Calculated properties

Ga<sub>4</sub>AsN<sub>3</sub> (space group P-43m, cubic) was studied in GFN1-xTB (tight binding), where its energy relative to the composition-weighted average of GaAs and GaN in their F-43m forms equals -39.81 meV/atom.